DFT results

Formula  Symmetry  Case  Theory  Remark  Surface energy [J m-2]
(100) MoW surface  Cmmm  6.3 Å thick layer  PET-OMAD-S (machine-learned potential)  -  3.90
(100) Ti3Mg2O8 surface  C2/m  14.6 Å thick layer  PBE  -  0.71
(110) SbVSe4 surface  Imma  10.3 Å thick layer  PBE  doubtful: it includes the strain energy of another functional's geometry  0.14
(010) Zn2Hg3SeTe4 surface  Cm  9.0 Å thick layer  LDA  doubtful: it includes the strain energy of another functional's geometry  0.35